Formula; Case; Theory; Remark; Result
glassy InGaZnO4; "Zn atom (bonded to 4 O; 3.81 Å from the defect) at an O vacancy with one H 2.6 Å away (charge -1; as H on metal; the missing O was bonded to 1 In, 1 Ga and 1 Zn; the metals nearest to the vacant site are In at 1.5 Å, Ga at 1.6 Å, Ga at 2.6 Å, Ga at 3.5 Å and Ga at 3.6 Å)"; HSE06 on r²SCAN geometries; "such values missed their lab check; a learned potential made the glass; the structure isn't a minimum in HSE06; metals trap two of the electrons, and in HSE06 such forms are almost never as stable as charge +1"; ⁶⁷Zn NMR quadrupolar coupling parameter C_Q -29.5 MHz
Ag interstitial in a-La2O3; midgap Fermi level; r2SCAN meta-GGA; "not checked against measurements; a learned potential made the glass"; most stable charge state 1 e
m-ZrO2; defect pair of a Cl-on-O substitution and a N-on-O substitution, charge -1, spin 1/2, on the O site with 4 Zr at a mean 2.21 Å and the O site with 3 Zr at a mean 2.09 Å, about C1 symmetry, nucleus: Zr with 7 O at 2.04 to 2.31 Å, 3.27 Å from the atom with the most spin; r²SCAN on HSE06 geometries; -; local spin population from Voronoi analysis 0.022 electrons
Cl_i migration along the (11-22) twin boundary of WC-structure TaN; -; r2SCAN meta-GGA; "not checked against measurements; the defect's lowest form includes an antisite, and might come apart; some host atoms leave their sites in the lowest form"; "lowest-direction migration energy relative to bulk -3.73 eV; migration barrier in the easiest direction minus the bulk's, plus the segregation energy -12.95 eV"